DFT results

Crystal; Space group; System; Method; Volume [Å³/atom]
Ba2LaTaO6 (barium lanthanum tantalum oxide); No. 148; at 6 GPa; PBEsol; 15.3